| compound | symmetry | case | method | remark | result |
|---|---|---|---|---|---|
| (2,4-dimethylpentadienyl)(ethylcyclopentadienyl)ruthenium adsorbed on amorphous HfO2 with 6.7 OH per nm² | - | coverage 0.84 per nm², intact | r²SCAN+rVV10 | one small patch, and a learned potential made the glass | net Bader charge on the adsorbate 0.04 e; vacuum level shift on adsorption -0.40 eV |
| hexafluoroacetylacetone (enol) adsorbed on amorphous SiO2 with 4.1 OH per nm² | - | adsorbed as the whole molecule, 0.69 per square nanometre | HSE06-D3//r²SCAN+rVV10 | the same calculation in r2SCAN+rVV10 missed its lab check; one small patch, and a learned potential made the glass; the surface is metastable, as it has a lower form | adsorption energy (negative if bound) -0.84 eV |
| hafnon (hafnium silicate) | - | complex formed by the O vacancy and N replacing O, charge +2, spin 1/2, about Cs symmetry, nucleus: O with 1 Si at 1.63 Å and 2 Hf at 2.12 to 2.30 Å, 2.71 Å from the atom with the most spin, mean of 2 alike | HSE06 | the sign means little, as η is near 1 | quadrupole coupling eQVzz/h of ¹⁷O -2.79 MHz; field-gradient asymmetry η 0.90 |
| InGaZnO4 in the amorphous phase | - | O atom (bonded to 2 In, 1 Ga and 1 Zn; 3.64 Å from the defect) at interstitial H (charge -1; as a hydroxyl; nearest metals Zn at 2.5 Å, Zn at 2.6 Å, In at 2.6 Å, In at 2.8 Å and Ga at 2.9 Å) | LAK on r²SCAN geometries | such values missed their lab check; a learned potential made the glass; metals trap two of the electrons, and in HSE06 such forms are almost never as stable as charge +1; includes a lasting rearrangement of the glass | quadrupole coupling C_Q of ¹⁷O -2.95 MHz |
| NiAl | Pm-3m | C migration by the interstitial mechanism | PBEsol on rescaled r²SCAN geometries | not checked against measurements | migration barrier for diffusion in three dimensions (without zero-point energy) 0.38 eV; migration barrier for diffusion in three dimensions (with zero-point energy from r2SCAN) 0.35 eV |
| H2O/β-Si3N4(0001) (clean surface) | - | adsorbed as the whole molecule, 0.67 per square nanometre | rev-vdW-DF2//r²SCAN+rVV10 | not checked against measurements; the search probably missed a loosely bound state; the surface is metastable, as it has a lower form; at best metastable, as a reacted form is lower in r2SCAN+rVV10 | adsorption energy (negative if bound) 1.23 eV |
| N dangling bond (backed by three Al) with added H near the interface of Al2O3 on Al0.25Ga0.75N(0001) | - | depth 1.3 Å in the Al0.25Ga0.75N, N-polar (000-1) face against Al2O3, interface 2 | HSE06 | one site in one model; a lower structure may be missing; not checked against measurements | binding energy (positive if bound) relative to a free H atom (charge 0 before and after) 4.82 eV; binding energy (positive if bound) relative to a free H atom (Fermi level at the VBM of Al0.25Ga0.75N) 4.16 eV; binding energy (positive if bound) relative to a free H atom (Fermi level at mid-gap of Al0.25Ga0.75N) 4.47 eV; binding energy (positive if bound) relative to a free H atom (Fermi level at the CBM of Al0.25Ga0.75N) 2.61 eV |
| bare Mo(110) | - | reaction [O]* + MoO2Cl2 → Cl* + [O]MoO2Cl* at a full inhibitor layer of acetic acid (bound by AcOH → C2H3O* + O* + ½ H2; 3.9 per nm²), 1.54 nm² cell, gas at 10 Pa | transition-state theory on optB88-vdW//r²SCAN+rVV10 | not checked against measurements; an unconfirmed saddle; with estimated vibrations | log10 of the rate constant of the reaction from the adsorbed state in s⁻¹ (400 °C) 3.2 |
| reaction Ru(cymene)(chd)* + O* → Ru(cyclo[CH2CHCHCHCHCH])(cymene)* + OH* on Ru(0001) | - | chd: 1,3-cyclohexadiene, cymene: p-cymene | harmonic transition-state theory on optB88-vdW//rev-vdW-DF2 | the same calculation in rev-vdW-DF2 missed its lab check on barriers | log10 of the forward rate constant in s⁻¹ (200 °C, per site at unit coverages) -4.5; log10 of the forward rate constant in s⁻¹ (300 °C, per site at unit coverages) -1.4; log10 of the forward rate constant in s⁻¹ (400 °C, per site at unit coverages) 0.7; log10 of the backward rate constant in s⁻¹ (300 °C, per site at unit coverages) -16.5 |
| otherwise H-terminated Si(110) | - | band of the bend of SiH bonded to three Si (6 modes per cell) at the reacting site after the step AsH3(g) → AsH2* + H* (at two bonded surface atoms (bare Si and bare Si)), in-plane cell area of 1.3 nm² | PBEsol | not checked against measurements; the product may have lower forms; rough, from few k-points | infrared intensity (per cell, summed over both in-plane directions) 1600 km/mol |
| Rh(C2H4)Cl2/Rh(111) | - | - | rev-vdW-DF2 | - | net Bader charge on the adsorbate -0.38 e; work function change on adsorption (one adsorbate per 1.01 nm²) -0.51 eV; highest harmonic wavenumber of the adsorbate 3122 cm-1 |
| alpha-alumina | R-3c, #167 | Ru replacing Al, total magnetic moment 1 μB for q = 0 and 0 μB for q = -1 | HSE06 | such values missed their lab check | relaxation energy (charge 0, from the geometry of charge -1) 1.09 eV; Huang Rhys factor (charge 0, from the geometry of charge -1) 13; effective phonon energy (charge 0, along the 0/-1 configuration coordinate) 75 meV; relaxation energy (charge -1, from the geometry of charge 0) 1.07 eV; Huang Rhys factor (charge -1, from the geometry of charge 0) 13; effective phonon energy (charge -1, along the 0/-1 configuration coordinate) 73 meV |
| 5-layer stack of BN in Ab Ca Ab Ba Ab stacking | - | stacking listed bottom to top, anions in uppercase | r²SCAN+rVV10 | not checked against measurements | valence band maximum relative to the vacuum above (at 0.95 of the way from Γ to K) -6.015 eV; share of the valence band maximum on layer 1 from the bottom 14 %; share of the valence band maximum on layer 2 from the bottom 78 %; share of the valence band maximum on layer 3 from the bottom 7 %; share of the valence band maximum on layer 4 from the bottom 1 %; share of the valence band maximum on layer 5 from the bottom 0.00 % |
| Ir(EtCp)(cod) adsorbed on Ir(111) precovered with 1.2 (EtCp) per nm² | - | 1.61 nm² cell, cod: 1,5-cyclooctadiene | rev-vdW-DF2 | this method missed its lab check on clean surfaces; it binds differently on the clean surface | change in adsorption energy from the clean surface (positive if weaker) 0.01 eV |
| a free-standing (010) film of 6 cation layers cut from polar orthorhombic (Pca21) Hf0.5Zr0.5O2 | - | polar axis c, Hf and Zr in alternate planes, with 1 × (O replaced by 2 Cl) on each face per 27 Å² cell | HSE06 on r²SCAN+rVV10 geometries | this method missed its lab check; the k-mesh can miss a band edge | ionisation energy (from the bulk band edge, mean of both faces) 9.66 eV |